DFT results

r2SCAN+rVV10 gives a SiSF₈(101̄4) slab (#160) (remark: may be polar) a surface energy of 0.28 J/m2.

r2SCAN+rVV10 predicts that Nb₅O₈F₇ (#12) (remark: the magnetic order is undecided) has a maximum local magnetic moment of 0.07 Bohr magnetons, a μ0M of 0.00 T, a modulus of the electron spin polarization P(EF) of 2 % and an energy advantage of parallel spin alignment over the best alternative arrangement of 1 meV per magnetic atom.

Boltzmann transport with scattering in proportion to the density of states (r2SCAN's bands fitted to HSE06's, with spin-orbit coupling) gives Zn2GeSiN4 (I-4) (temperature: 600, bands: hse06, doping: 21) a thermopower at 600 K for hole doping of 10²¹ cm⁻³ in the DOS scattering model of 172 μV K⁻¹.

r2SCAN+rVV10 predicts that a PtSnSe(112̄3) slab (#146) (remark: may be polar) has a surface energy of 1.30 J/m2.

DFT (r2SCAN) predicts that Zr₂O (#162) has a D_calc of 6.91 g/cm^3, an energy above the convex hull of competing phases of -3 meV per atom, a cohesive energy of 6.73 eV atom⁻¹ and a N(EF) of 0.33 per eV per atom.

DFT (r2SCAN) gives Na₂AgAl₄Ge₂ (#139) a total magnetic moment per atom of 0.00 Bohr magnetons per atom.

DFT (r2SCAN) gives ZrNbCu (#129) a total magnetic moment per atom of 0.00 Bohr magnetons per atom.

Boltzmann equation in PET-MAD, on a structure that the potential relaxed and DFT didn't predicts that MgRuGe (I4mm) (temperature: 300) has a proportion of lattice thermal conductivity due to interband phonon tunnelling at 300 K (Boltzmann transport, machine-learned interatomic potential) of 0.91 %, a proportion of heat-carrying phonon scattering due to 4-phonon interactions at 300 K (Peierls-Boltzmann equation, machine-learning force field) of 5.1 %, a phonon MFP at 50% of cumulative κL at 300 K from the Boltzmann transport equation with an MLIP of 15.9 nm, a κL along a at 300 K (MLIP, BTE) of 11.48 W/(m K), a BTE-calculated LTC along the b axis at 300 K using a machine-learning force field (MLFF) of 11.48 W/(m K) and a MLIP-based BTE lattice thermal conductivity along c at 300 K of 5.27 W/(m K).

DFT (r2SCAN) predicts that Ni9In7Ga2 (P6/mmm) has a resistivity ρ at 300 K of 8.0 uOhm cm.

Boltzmann equation in r2SCAN+rVV10 gives ordered In₀.₂₅Al₀.₇₅Sb (#215) a fractional contribution of intermode tunnelling to κph at T = 300 K from the phonon Boltzmann equation in r2SCAN of 0.64 %, a ratio of maximum to minimum directional lattice thermal conductivity at 300 K from the Boltzmann transport equation with the r2SCAN functional of 1.00, a r2SCAN BTE phonon thermal conductivity κph in the direction of poorest heat conduction at 300 K of 20.96 W/(m K), a mean phonon Γ/ω at 300 K (r2SCAN BTE) of 0.35 % and a direction-averaged lattice thermal conductivity κL at 300 K from dispersion-corrected r2SCAN of 21.0 W/(m K).

DFT (r2SCAN) gives Ta₅W₂Mo₂B₂ (#65) a D_calc of 15.29 g/cm^3, an energy above the convex hull of competing phases of 30 meV per atom, a cohesive energy of 7.62 eV atom⁻¹ and a N(EF) of 0.44 per eV per atom.

r2SCAN+rVV10 gives Sn3SbTe2 (Immm) a charge-current spin polarization Pj (majority spin positive) of 0.00 %, a root-mean-square Fermi speed ⟨v_F²⟩^(1/2) of 8.78 10⁵ m/s, a lowest intraband plasma frequency over all polarization directions of 4.41 eV, a ρ × λ of 18.7 10⁻¹⁶ Ω m², a best-axis resistivity scaling figure of merit ρ0 × λ of 14.1 10⁻¹⁶ Ω m² and a resistivity–mean free path product along the least favorable axis of 22.6 10⁻¹⁶ Ω m².

HSEsol, of the electrons alone, at long wavelengths gives MgSnAsP (#24) a double refraction of 0.097 and a refractive index (RI) of 2.925.

r2SCAN with the coupling to phonons predicts that Pb3Sn (P63/m) has a r2SCAN Sommerfeld coefficient of 16.12 mJ/(mol K²).

DFT-PBEsol gives a NaCd₄O₄(310) slab (#87) an E_vac − EF of 3.44 eV.

DFT-PBEsol gives HfTaGeAs₃ (#25) an incompressibility of 137 GPa.

r2SCAN+D4 gives ZrAt2 (P63/mmc) a shear modulus μ of 16 GPa and a tensile modulus of 40 GPa.

the Boltzmann equation for a metal (on r2SCAN's electron-phonon coupling, with PBEsol's spin-orbit correction) gives LuRh2In (Fm-3m) (spin-orbit: if heavy) an electron-phonon resistivity ρe-ph at T = 300 K of 13.49 uOhm cm, a phonon-limited resistivity at 300 K along the most conductive direction (r2SCAN, with any spin-orbit correction) of 13.49 uOhm cm, a r2SCAN electrical resistivity anisotropy ratio (max/min, including any SOC correction) of 1.00, an electron MFP at 300 K (r²SCAN, incl. SOC correction if any) of 29.5 nm, an electron transport relaxation time τtr at 300 K (Drude model, r2SCAN, incl. any SOC correction) of 38.0 fs and a r2SCAN resistivity of a square wire of width 8 nm at 300 K, including any spin-orbit correction of 62.5 uOhm cm.

DFT (r2SCAN) gives ZrNbBeB₃ (#156) an average volume per atom of 10.2 Å³/atom.

r2SCAN, for the best-conducting or the mean polarisation predicts that Li2Cu4GeSi (P4/mmm) has a lowest plasmon excitation energy (polarization-averaged or polarized along the best-conducting direction) of 2.09 eV.

DFT-PBEsol gives PrAu₃In₂ (#164) a shear modulus μ of 25 GPa and a tensile modulus of 69 GPa.

DFT (r2SCAN) predicts that interstitial Zn in K2Zn3Sn2Sb6 (I-43m) (remark: in a cell of 26 atoms) has a ΔV on adding one Zn atom of 44.1 Å^3.

r2SCAN's bands fitted to HSE06's (with spin-orbit coupling) predicts that Sr2BiI (R-3m) (temperature: 900, bands: hse06, carriers: electrons, doping: 19) has a HSE06+SOC band gap of the bands used of 1.03 eV.

DFT (r2SCAN) predicts that a LuTaP₂(202̄3) slab (#194) has a surface energy of 1.80 J/m2.